Q: What does DFT (r2SCAN) give for PbSi3C3Sn in Pm?
A: The lowest optical phonon frequency at Γ (imaginary shown as negative) is 72.14 1/cm.

Q: What does DFT-PBEsol give for wurtzite boron phosphide?
A: The lowest optical phonon frequency at Γ (imaginary shown as negative) is 209.7 1/cm, the direction-averaged optical dielectric constant is 9.259, the n_avg (long-wavelength limit, mean over directions) is 3.043 and the n_e − n_o is 0.084.
When BP (zincblende, F-43m) is measured, the electronic permittivity is 8.6 and the refractive index is 3.1 (visible range).